Calculated properties

Task: estimate the r2SCAN+SOC result for LaMnNiP2 (I-4m2, tetragonal).
Answer: La orbital moment for magnetization along the c axis -0.014 μ_B, Mn orbital moment for magnetization along the c axis 0.001 μ_B, m_orb(La) for M ∥ a -0.006 μ_B and m_orb(Mn) for M ∥ a 0.014 μ_B

Q: What does r2SCAN+SOC give for ScFe2BP (I4mm)?
A: The Fe orbital moment for magnetization along the c axis is 0.050 μ_B, the m_orb(Sc) for M ∥ a is -0.011 μ_B and the m_orb(Fe) for M ∥ a is 0.047 μ_B.

Q: What does r2SCAN+SOC give for LaCoP (I41md, tetragonal)?
A: The La orbital moment for magnetization along the c axis is -0.015 μ_B and the m_orb(La) for M ∥ a is -0.016 μ_B.

Task: estimate the r2SCAN+SOC result for CaCrP2O7 (P-1, triclinic).
Answer: Cr orbital magnetic moment (spin quantization axis along [−0.23 1 0.15]) -0.011 μ_B

Q: What does r2SCAN+SOC give for La3Co4Ga4 (I-43m, cubic)?
A: The m_orb(La) for M ∥ [1 0 −1] is -0.001 μ_B and the m_orb(La) for M ∥ [101] is 0.004 μ_B.

Task: estimate the r2SCAN+SOC result for Ni3RuRh3 (P63/m).
Answer: Ru orbital moment for magnetization along the c axis -0.006 μ_B, Rh orbital moment for magnetization along the c axis 0.013 μ_B and m_orb(Rh) for M ∥ a 0.013 μ_B

Q: What does r2SCAN+SOC give for Fe2CoB2 (P4/mbm)?
A: The Fe orbital moment for magnetization along the c axis is 0.042 μ_B, the B orbital moment for magnetization along the c axis is -0.002 μ_B, the m_orb(Fe) for M ∥ a is 0.036 μ_B and the m_orb(B) for M ∥ a is -0.003 μ_B.

Task: estimate the r2SCAN+SOC result for LaTi2Fe9 (R-3m, rhombohedral).
Answer: La orbital moment for magnetization along the c axis -0.007 μ_B, Ti orbital moment for magnetization along the c axis -0.021 μ_B and m_orb(La) for M ∥ a -0.012 μ_B

Q: What does r2SCAN+SOC give for Sr2Ag2IrO6 (C2/m, monoclinic)?
A: The m_orb(Ir) for M ∥ [304] is -0.024 μ_B and the m_orb(Ir) for M ∥ [3 0 −2] is -0.011 μ_B.

Task: estimate the r2SCAN+SOC result for RbFeRu2O8 (C2/m, monoclinic).
Answer: Fe orbital magnetic moment (spin quantization axis along [1 0 −0.61]) 0.041 μ_B and Ru orbital magnetic moment (spin quantization axis along [1 0 −0.61]) -0.046 μ_B

Task: estimate the r2SCAN+SOC result for Pt2FeGe (Fmmm, orthorhombic).
Answer: m_orb(Fe) for M ∥ a 0.018 μ_B, m_orb(Ge) for M ∥ a 0.005 μ_B, orbital magnetic moment of iron with spins along the b axis 0.060 μ_B and orbital magnetic moment of germanium with spins along the b axis 0.004 μ_B

Q: What does r2SCAN+SOC give for HfMnZn4 (F-43m, cubic)?
A: The m_orb(Hf) for M ∥ [1 −1 1] is -0.070 μ_B, the m_orb(Mn) for M ∥ [1 −1 1] is 0.003 μ_B and the m_orb(Hf) for M ∥ [110] is -0.024 μ_B.

Task: estimate the r2SCAN+SOC result for TiCrAg (P4/nmm).
Answer: Cr orbital moment for magnetization along the c axis -0.012 μ_B and m_orb(Cr) for M ∥ a -0.012 μ_B

Task: estimate the r2SCAN+SOC result for V4Cr2Mn3 (P-3m1).
Answer: Cr orbital moment for magnetization along the c axis -0.007 μ_B and m_orb(Cr) for M ∥ a -0.008 μ_B

Q: What does r2SCAN+SOC give for GdCd4O(BO3)3 (Cm)?
A: The orbital magnetic moment of gadolinium with spins along the b axis is 0.017 μ_B and the Gd orbital magnetic moment (spin quantization axis along [1 0 0.83]) is 0.016 μ_B.

Q: What does r2SCAN+SOC give for MoCr2Pt9 (P4/mmm, tetragonal)?
A: The Mo orbital moment for magnetization along the c axis is 0.012 μ_B and the m_orb(Mo) for M ∥ a is 0.013 μ_B.